LaCuTe2 in P21/c, at 300 K / r²SCAN+rVV10 / intragrain lattice thermal conductivity along a for a grain size of 100 nm 0.83 W m-1 K-1 / κ_L along b in a single 100 nm grain 1.4 W m-1 K-1 / grain-interior phonon thermal conductivity parallel to c at 100 nm grain size 0.98 W m-1 K-1
defect chalcopyrite MnGa2S4, at 600 K / DFT-r2SCAN / intragrain lattice thermal conductivity along a for a grain size of 100 nm 2.7 W m-1 K-1 / κ_L along b in a single 100 nm grain 2.7 W m-1 K-1 / grain-interior phonon thermal conductivity parallel to c at 100 nm grain size 4.0 W m-1 K-1
Ba2SrAl2As4 in C2/m, at 600 K / r²SCAN+rVV10 / intragrain lattice thermal conductivity along a for a grain size of 100 nm 0.83 W m-1 K-1 / κ_L along b in a single 100 nm grain 1.6 W m-1 K-1 / grain-interior phonon thermal conductivity parallel to c at 100 nm grain size 0.70 W m-1 K-1
Ca2FeTaO6 in P21/c, at 300 K / r²SCAN+U / intragrain lattice thermal conductivity along a for a grain size of 100 nm 3.9 W m-1 K-1 / κ_L along b in a single 100 nm grain 3.6 W m-1 K-1 / grain-interior phonon thermal conductivity parallel to c at 100 nm grain size 3.8 W m-1 K-1